With DD-PBE0 on HSE06 geometries, we obtain for a complex of a substitutional Hf impurity at the Al site and a substitutional Ge impurity at the Al site in alpha-Al2O3 (space group R-3c, #167) (charge +1, spin 1/2, about C3 symmetry, nucleus: Al with 6 O at 1.81 to 2.03 Å, 3.77 Å from the atom with the most spin, mean of 3 alike) (remark: this charge is never the stable one) a quadrupole coupling eQVzz/h of ²⁷Al of 3.71 MHz and a net spin on the atom (in its Voronoi cell) of 0.003 electrons. Calculations on Re on Al's site in wurtzite AlN (space group P63mc) (charge +3, spin 1/2, about Cs symmetry, nucleus: Al with 4 N at 1.86 to 2.01 Å, 3.23 Å from the atom with the most spin) with PBEsol on HSE06 geometries yield a quadrupole coupling eQVzz/h of ²⁷Al of 10.6 MHz and a net spin on the atom (in its Voronoi cell) of 0.015 electrons. With DD-PBE0 on HSE06 geometries, we obtain for a complex of a substitutional Ti impurity at the Hf site and a substitutional Al impurity at the Si site in hafnon (HfSiO4) (charge +1, spin 1, about C1 symmetry, nucleus: Al with 4 O at 1.69 to 1.80 Å, part of the defect, 1.8 Å from the atom with the most spin) a quadrupole coupling eQVzz/h of ²⁷Al of -14.5 MHz and a net spin on the atom (in its Voronoi cell) of -0.006 electrons.